{"formula": "WMo", "sg": "P4/nmm", "case": "(101) surface, ending in 2 Mo over WMo", "xc": "r²SCAN", "work function [eV]": 3.98}
{"formula": "Cu2NiZn(001) surface", "sg": "P4/mmm", "case": "top layer 2 Cu, then NiZn", "xc": "r²SCAN", "work function [eV]": 4.41}
{"formula": "AlCuNi2(100) surface", "sg": "P4/mmm", "case": "top layer NiCu, then NiAl", "xc": "r²SCAN", "work function [eV]": 4.67}
{"formula": "stumpflite (PtSb)", "case": "(0001) slab, top layer Sb, then Pt", "xc": "r²SCAN", "work function [eV]": 4.65}
{"formula": "anti-CdI2-type dititanium monoxide(10-10) surface", "case": "top layer O, then Ti", "xc": "r²SCAN", "work function [eV]": 4.57}
{"formula": "Ta2GaC", "sg": "R3m", "case": "(0001) surface, ending in Ga over Ta and C", "xc": "r²SCAN", "work function [eV]": 4.41}
{"formula": "CoH5Zr2(001) surface", "sg": "P4/ncc", "case": "top layer CoH (out of CoH2), then 4 H", "xc": "r²SCAN", "work function [eV]": 3.79}
{"formula": "MgPd4Cu3", "sg": "P4/mmm", "case": "(101) surface, ending in half a plane of MgCu over 2 Pd", "xc": "r²SCAN", "work function [eV]": 4.22}
{"formula": "OSi2Sr6(001) surface", "sg": "P21/c", "case": "top layer a half layer of O, then 2 Sr", "xc": "r²SCAN", "work function [eV]": 2.57}
{"formula": "LaCuO3", "sg": "R-3c", "case": "(11-20) surface, ending in 2 O over O", "xc": "r²SCAN", "work function [eV]": 5.82}
{"formula": "CRh3Sm(111) surface", "sg": "Pm-3m", "case": "top layer a half layer of C, then SmRh3", "xc": "r²SCAN", "work function [eV]": 4.26}
{"formula": "AuCa4Sn3(100) surface", "sg": "P4/mmm", "case": "top layer a half layer of Ca, then AuSn3", "xc": "r²SCAN", "work function [eV]": 2.66}
{"formula": "Heusler MgNi2Sn(111) surface", "case": "top layer Mg, then Ni", "xc": "r²SCAN", "work function [eV]": 3.31}
{"formula": "HfLa4N5(110) surface", "sg": "I4", "case": "top layer La, then N", "xc": "r²SCAN", "work function [eV]": 1.52}
{"formula": "Sr2Pt2Ge", "sg": "Fdd2", "case": "(111) surface, ending in SrPt over Sr", "xc": "r²SCAN", "work function [eV]": 2.69}
{"formula": "Y2IrGe2", "sg": "C2/m", "case": "(010) surface, ending in Y2IrGe2 over Y2IrGe2", "xc": "r²SCAN", "work function [eV]": 3.92}
{"formula": "YbB6", "sg": "Pm-3m", "case": "(110) surface, ending in half a plane of YbB2 over 2 B", "xc": "r²SCAN", "work function [eV]": 3.85, "measured": "YbB6 (Pm-3m): work function = 3.13 eV (thermionic)"}
{"formula": "Heusler MnNi2Sb(100) surface", "sg": "Fm-3m", "case": "top layer 2 Ni, then MnSb", "xc": "r²SCAN", "work function [eV]": 4.47}
{"formula": "LaCrSb3 (lanthanum chromium triantimonide)", "sg": "Pbcm", "case": "(010) slab, top layer Sb, then a half layer of La2Sb2 and 2 Sb", "xc": "r2SCAN+rVV10", "work function [eV]": 4.06}
{"formula": "Rh2MnGa", "sg": "Fm-3m", "case": "(100) surface, ending in MnGa over 2 Rh", "xc": "r²SCAN", "work function [eV]": 2.94}
{"formula": "Fe3Pt", "sg": "Fm-3m", "case": "(100) surface, ending in FePt over 2 Fe", "xc": "r²SCAN", "work function [eV]": 4.39}
{"formula": "AlPd5Si(100) surface", "sg": "P4/mmm", "case": "top layer a half layer of Pd2Al, then Pd3Si", "xc": "r²SCAN", "work function [eV]": 4.53}
{"formula": "Mg(NO3)3", "sg": "Cc", "case": "(20-1) surface, ending in O over O and N", "xc": "r²SCAN", "work function [eV]": 7.86}
{"formula": "hexagonal ZrO", "sg": "P-62m", "case": "(10-10) surface, ending in O over Zr", "xc": "r²SCAN", "work function [eV]": 3.43}
{"formula": "Ge3La2Zn6(11-21) surface", "sg": "P-62m", "case": "top layer a half layer of Zn, then Ge", "xc": "r²SCAN", "work function [eV]": 4.27}
{"formula": "P2PrRh2(001) surface", "sg": "P4/nmm", "case": "top layer a half layer of P, then Pr", "xc": "r²SCAN", "work function [eV]": 4.12}
{"formula": "Ge4Li4Nd3(001) surface", "sg": "Immm", "case": "top layer 2 Li, then Ge", "xc": "r²SCAN", "work function [eV]": 3.29}
{"formula": "Hf3Si4Ti(001) surface", "sg": "Pm", "case": "top layer Ti, then Si", "xc": "r²SCAN", "work function [eV]": 2.98}
{"formula": "B2Ba2CaPt7(10-11) surface", "sg": "R-3m", "case": "top layer Pt, then Ba", "xc": "r²SCAN", "work function [eV]": 3.05}
{"formula": "Pd3Sr3Zn(001) surface", "sg": "Cmcm", "case": "top layer Sr, then Pd", "xc": "r²SCAN", "work function [eV]": 2.56}
{"formula": "Mo3N2(01-12) surface", "sg": "R-3m", "case": "top layer N, then Mo", "xc": "r²SCAN", "work function [eV]": 4.34}
{"formula": "CuBi", "sg": "Pmma", "case": "(001) surface, ending in Bi over Bi and Cu", "xc": "r2SCAN+rVV10", "work function [eV]": 3.93}